First-principles data

Formula; Symmetry; System; Functional; Remark; Result; observed
CdIn2SiAsP3; Cm; -; HSE; -; "highest zone-center phonon frequency of the computed cell 462.9 cm^-1; mixing energy relative to CdIn₂SiAs₄ and CdIn₂SiP₄ in the I-42m structure 3.396 meV per atom"; -
SiGe; P-4m2; -; PBEsol on HSE06 bands + SOC; doubtful; "300 K ab-plane hole mobility μh 1441 cm²/(V s); out-of-plane (c-axis) hole mobility at 300 K 1336 cm²/(V s); hole mobility parallel to the applied stress at 300 K 1441 cm²/(V s); average hole mobility perpendicular to the stress at 300 K 1389 cm²/(V s)"; -
ScSi₂ (scandium disilicide); I4₁/amd, tetragonal; constrained to the YSi₂ lattice; GGA-PBEsol; -; "mean NN distance 2.569 angstrom; average distance from the Sc site to its 12 nearest neighbors 3.060 angstrom"; -
SnTi₂S₆; C2/m, monoclinic; -; r2SCAN+rVV10; -; softest optical mode frequency at q = 0 (negative if unstable) 63.74 cm^-1; -
MgRh₃B; Pm-3m, cubic; -; GGA-PBEsol; -; room-temperature resistivity 21.8 μΩ cm; -
RbNaCdF6; P312; -; GGA-PBEsol; -; average volume per atom 19.0 Å3/atom; -
AuCu₃Hg₄; P4/mmm, tetragonal; -; GGA-PBEsol; -; calculated energy band gap 0.00 eV; -
Ti₂GaC; R3m, rhombohedral; -; HSE; -; "mean density of states in a window of roughly ±0.2 eV centred on EF 0.219 states/eV per atom; mean carrier speed at the Fermi energy 6.049 10⁵ m/s"; -
CuAu-type copper indium telluride; -; -; HSE; doubtful: the k-points may have missed a band edge, or a crossing of bands; calculated energy band gap 0.83 eV; CuInTe2 (chalcopyrite, I-42d): band gap 0.95 eV (298 K)
NbZnCu₄; F-43m, cubic; -; HSE; -; "Hill-averaged Poisson ratio 0.333; aggregate compressional wave velocity VP 5.014 km/s; transverse wave speed cT in a polycrystalline solid 2.511 km/s; Debye temperature from elastic wave velocities 353.7 K"; -
Pb₂MgSnS₄; Pmm2, orthorhombic; -; GGA-PBEsol; -; average volume per atom 23.3 Å3/atom; -
ordered Hg₀.₄Zn₀.₆S₀.₈Se₀.₂; Imm2, orthorhombic; -; PET-OMat-S (machine-learned potential); -; formation energy per atom -0.51 eV per atom; -
Ga₅Al₂As₄Sb₃; R3m, rhombohedral; (10-10) in-plane biaxial strain of -1.5%, no out-of-plane cell relaxation; HISS; -; calculated energy band gap 0.66 eV; -
CaRe₂O₈ (calcium perrhenate); P-3m1, trigonal; -; PET-OMat-S+D3(BJ) (machine-learned potential); without LO-TO splitting; top zone-centre optical mode 1006 cm^-1; -
TiCoAl₅; P4/mmm, tetragonal; -; HISS; doubtful: the k-mesh, or the interpolation on it, may be too coarse; mean density of states in a window of roughly ±0.2 eV centred on EF 0.237 states/eV per atom; -
HfSn3O8; P-4m2; -0.5% uniaxial strain along [001]; r²SCAN; -; calculated direct gap Eg,dir 3.178 eV; -
RbMgAuTe₂; Cmme, orthorhombic; -; r²SCAN; -; formation energy per atom -0.89 eV per atom; -
CdSc3N; Pm-3m; -; r²SCAN; -; "length of lattice vector a 4.455 angstrom; ρ 4.909 g/cm^3; mean NN distance 2.412 angstrom"; -
anatase titanium dioxide; I4₁/amd, tetragonal; -0.8% equibiaxial strain in (001); LDA; -; "energy difference ΔE with respect to the unstrained lattice 1.284 meV per atom; average in-plane stress (tensile positive) -2.314 GPa"; -
V₃Re₅; P4/mmm, tetragonal; -; LDA; -; formation energy per atom -0.21 eV per atom; -
ordered Rh₂Al₀.₅Ga₀.₅Si₂; C2/m, monoclinic; -; r2SCAN+rVV10; -; mean density of states in a window of roughly ±0.4 eV centred on EF 0.235 states/eV per atom; -
V₂IrC; R3m, rhombohedral; +1% [11-20] uniaxial strain, lateral dimensions fixed; LDA; -; "mean density of states in a window of roughly ±0.2 eV centred on EF 0.634 states/eV per atom; mean carrier speed at the Fermi energy 2.943 10⁵ m/s"; -
V₂Os; P-3m1, trigonal; -; GGA-PBEsol; -; "single-crystal elastic constant C33 448.5 GPa; single-crystal elastic constant C44 148.0 GPa; Hill-averaged Poisson ratio 0.297; aggregate compressional wave velocity VP 6.131 km/s; transverse wave speed cT in a polycrystalline solid 3.296 km/s; Debye temperature from elastic wave velocities 464.5 K"; -
Mg2HgSSe2; P3m1; -; SevenNet-0 (machine-learned potential); -; average volume per atom 26.9 Å3/atom; -
Rb3VO4; P-43m; -; GGA-PBEsol; without LO-TO splitting; top zone-centre optical mode 804 cm^-1; -
MgSn₄Se₅; R-3m, rhombohedral; -0.5% equibiaxial strain in (0001); r²SCAN; -; out-of-plane strain normal to (0001) 0.498 %; -
ordered CdSe₀.₇₅Te₀.₂₅; R3m, rhombohedral; -; PET-OMat-S (machine-learned potential); -; formation energy per atom -0.57 eV per atom; -
W₄Ni₃; P6/mmm, hexagonal; -; SCAN; -; mean density of states in a window of roughly ±0.2 eV centred on EF 1.109 states/eV per atom; -
ordered In₀.₅Al₀.₅As₀.₂₅Sb₀.₇₅; P-4m2, tetragonal; -; GGA-PBEsol; -; "single-crystal elastic constant C13 39.14 GPa; single-crystal elastic constant C33 74.71 GPa; single-crystal elastic constant C44 33.57 GPa; Hill-averaged Poisson ratio 0.282; Vickers hardness (empirical model) 3.933 GPa; aggregate compressional wave velocity VP 4.153 km/s"; -
ordered GaP₀.₂₅As₀.₂₅Sb₀.₅; I-4, tetragonal; -; r²SCAN; -; average volume per atom 24.9 Å3/atom; -
Pt₇Pd; Fm-3m, cubic; -; GGA-PBEsol; -; average volume per atom 15.0 Å3/atom; -
Li₂BeSnSe₄; I-4, tetragonal; -; HSE; -; calculated direct gap Eg,dir 2.842 eV; -